First-principles data

Q: What does DFT-LDA give for In<sub>2</sub>SeS (P6<sub>3</sub>mc)?
A: The harmonic mean of the directional hole effective masses is 0.139 m_e.

Task: estimate the DFT (PBEsol) result for hafnium zirconate (P2<sub>1</sub>2<sub>1</sub>2<sub>1</sub>).
Answer: ΔH<sub>f</sub> -3.62 eV/atom

Q: What does DFT (r2SCAN) give for a neutral N vacancy (next to 1 Hf, 3 Nb and 2 Ta) in HfTaNb<sub>4</sub>N<sub>6</sub> (Pm) (24-atom simulation cell)?
A: The density of states within about 0.4 eV of the Fermi energy is 0.285 states/eV per atom.

Task: estimate the vdW-DF-cx result for the (11-20) face of silver chromium disulfide (R3m) (t<sub>film</sub> = 6.9 Å).
Answer: ionization energy 4.86 eV

Task: estimate the DFT (r2SCAN) result for ZnCdC<sub>2</sub>O<sub>6</sub> (R-3).
Answer: computed max. energy gap near E<sub>F</sub> 3.962 eV and computed E<sub>LUMO</sub> − E<sub>HOMO</sub> 3.962 eV

Task: estimate the vdW-DF result for NbWMo (P3m1).
Answer: density of states within about 0.4 eV of the Fermi energy 0.524 states/eV per atom

Task: estimate the SevenNet-l3i5 (machine-learned potential) result for the (010) face of marcasite-type nickel diantimonide (t<sub>film</sub> = 6.4 Å).
Answer: surface energy σ 0.60 J/m2

Q: What does DFT (PBEsol) give for C substituting for N (next to 3 Al and 1 Ga) in GaAlN<sub>2</sub> (P3m1) (on 1 of 18 sublattice sites)?
A: The unit cell dimension a is 3.152 angstrom, the c is 5.122 angstrom, the average of the 4 shortest interatomic distances from the doping site is 1.959 angstrom and the atomic volume change ΔΩ/Ω<sub>0</sub> is 0.911 %.